r²SCAN predicts that RhAu2In2Bi2 (C2/m) has a mean atomic volume of 24 Å3/atom.